Calculated properties

r2SCAN+rVV10 predicts that Tm (10-11)/CaF2 (111) has a shortest interatomic distance across the interface of 2.23 Å and an interface dipole barrier of 1.44 eV.
r2SCAN+rVV10 predicts that Pbcn Mo2C(010) on P63mc ZnO(10-10) has a shortest interatomic distance across the interface of 2.00 Å and an interface dipole barrier of -0.08 eV.